Computed values

fluorinated monoclinic HfO2(-111) surface (18.3 F/nm²), F atom (bonded to H, and to Hf of the surface; donating an H bond to F) of intact adsorbed HF, coverage 0.76 per nm² / PBEsol ΔSCF on r²SCAN+rVV10 geometries (remark: not checked against measurements; the surface is metastable, as it has a lower form; a bond of the surface opens) / F 1s binding energy minus that of F bonded to H in gaseous HF -0.80 eV